Calculated properties

We ran DFT (LDA) on Sr4HgPb2 (R-3m) and found that its cell volume per atom is 34.5 Å3/atom. When PtSSe (P3m1) (at 1.5 GPa) is calculated with r2SCAN+D3(BJ), the cell volume per atom is 18.9 Å3/atom. We ran r2SCAN+D3(BJ) on TiSb2O6F2 (#164) and found that its cell volume per atom is 13.6 Å3/atom. When Ti8Ru3Ag (#123) is calculated with PET-OMat-S (machine-learned potential), the cell volume per atom is 15.9 Å3/atom. When CCl3F (Pnma) (at 6 GPa) is calculated with PET-MAD-S 1.6+D3(BJ) (machine-learned potential), the cell volume per atom is 17.1 Å3/atom. When BaPbCu2Se2F2 (P4mm) is calculated with DFT-PBEsol, the cell volume per atom is 18.7 Å3/atom. When MoVS3Se (#6) is calculated with rVV10, the cell volume per atom is 18.7 Å3/atom. When magnesium indium selenide (#82) is calculated with DFT (LDA), the cell volume per atom is 26.6 Å3/atom. When Li4In2Al2Se3S5 (#1) (biaxially strained by -0.5% in the (100) plane) is calculated with PET-OMAD-S (machine-learned potential), the cell volume per atom is 22.0 Å3/atom. When HgB2GeO6 (R-3) (-1.5% biaxial strain in the (11-20) plane) is calculated with PET-OMAD-S (machine-learned potential), the cell volume per atom is 9.8 Å3/atom. We ran DFT-PBEsol on PbCdSSe (R-3m) and found that its cell volume per atom is 23.8 Å3/atom. We ran DFT-PBEsol on Lu8O8H7F (#160) (under an applied pressure of 10 GPa) and found that its cell volume per atom is 10.9 Å3/atom.